First-principles data

crystal  symmetry  functional  result
Dy3InS6  No. 58  r²SCAN  n-type DOS effective mass 0.66 m0; CB effective density of states at room temperature 1.3e+19 cm^-3; gap to the next-higher conduction band 0.00 eV; effective mass of a hole (m*h) 1.3 m0; density-of-states mass md* for holes 1.4 m0; effective DOS Nv (T = 300 K) 4.2e+19 cm^-3
PtGaSi  No. 216  r²SCAN  ε1 at 633 nm -5.4; Im(ε) at 633 nm 8.6
Li2PoO3  No. 67  r2SCAN+rVV10  hull distance 20 meV per atom; E_coh 4.03 eV/atom; calculated density 5.12 g/cm^3; formation energy with SOC -1.560 eV/atom
ZnCrTeO6  No. 163  r²SCAN  average spin moment per Cr atom including induced moments 2 Bohr magnetons
ScHfIrCu  No. 216  r²SCAN  calculated fundamental gap including spin–orbit effects 0.00 eV
VFe5Al2  I4/mmm  r²SCAN  R(450 nm) 58 %; R(550 nm) 55 %; R(633 nm) 52 %; R(650 nm) 52 %
YAgZn3  Cmcm  r²SCAN  mean atomic volume 19 Å³ per atom
La4Bi2AsN2  C2/m  r2SCAN+rVV10  N_2p(EF) of N in states/(eV·N atom) 0.13